Calculated properties

Task: estimate the PBEsol result for hexagonal MnCoGe (-3% uniaxial strain along [11-20]).
Answer: total magnetic moment per atom 0.9 μB/atom
In the lab, unstrained MnCoGe (Ni2In type, P63/mmc) shows a saturation moment per atom of 0.9 μB.

Task: estimate the r²SCAN result for Mo$_2$Si in I4/mcm (+3.6% shear strain between [100] and [001]).
Answer: lowest q = 0 optical phonon frequency ν$_{opt}$ (minus sign if imaginary) 140.3 1/cm

Task: estimate the TM result for KAgAsCl6 in C2.
Answer: average volume per atom 28 Å³/atom

Q: What does HSE06 give for FrMnBr$_3$ in P6$_3$/mmc (remark: not the ground state)?
A: The total magnetic moment per atom is 1.0 μB/atom.